| compound | space group | system | functional | remark | result |
|---|---|---|---|---|---|
| ScNi₆Si₆ | P3̄1m | Cu_{Ni}, 1 in 18 | DFT-LDA | doubtful: it includes the strain energy of another functional's geometry | substitutional energy 1.00 eV |
| K₂PdS₂ (0 1 0) | Cmc2₁ | 5.7 Å film | r²SCAN+SOC | doubtful: it includes the strain energy of another functional's geometry | surface energy γ 0.39 J/m² |
| Y₂CrPt₃Si₄ | P4̄m2 | neutral Pt_{Si} (site 1 of 3), 30-atom cell | r2SCAN meta-GGA | - | density of electronic states g(E) within roughly 0.4 eV on either side of the Fermi level 0.392 states/eV per atom; spin polarization near the Fermi level -0.81 %; total spin moment per cell 8.553 μB; maximum local spin moment 2.860 μB |
| H2NiC2N4 | Pnnm | - | optB88-vdW | doubtful | theoretical maximum gap around the Fermi energy 1.645 eV |
| Cs₃PtH₅ | P4/mbm | K_{Cs} (14-fold site), 1 in 12 | PET-OMat-S (machine-learned potential) | - | substitutional energy 0.23 eV |
| CaCu2GeSe4 | I-42m | (100) surface, 15.2 Å film | HSE06 hybrid DFT | - | theoretical minimum direct band gap 1.884 eV |
| Au₃Ag (1 0 0) | I4/mmm | 6.1 Å film | HISS | - | theoretical band gap 0.00 eV |
| Ni₃AuInBi | P3m1 | - | GGA-PBEsol | without LO-TO splitting | top zone-centre optical mode 188 cm-1 |
| zircon GdVO₄ | - | Lu_{Gd}, 1 in 6 | r2SCAN meta-GGA | - | total spin moment per cell 35 μB; maximum local spin moment 6.751 μB |
| Ta₄W | - | film, in (100) orientation,, about 7 Å thick ({210} on the underlying cubic axes), with V for the outermost Ta | HISS | - | density of electronic states g(E) within roughly 0.2 eV on either side of the Fermi level 0.764 states/eV per atom |
| MgCdZnTe₃ (0 1 0) | Imm2 | 4.5 Å film | mTASK | - | EA 2.33 eV |
| LiCrSe₂ | - | film, in (112̄0) orientation,, about 7 Å thick ({110} on the underlying cubic axes) | GGA-PBEsol | - | WF 4.59 eV |